Calculated properties

HSE06 defect energies in mass action predicts that 4H-SiC, doped with 10^20.5 cm⁻³ Al, grown at 2200 °C with anion share 1 has a base-10 logarithm of the hole concentration per cm³ of 19.75 and a chemical-potential supersaturation of 0.206 eV.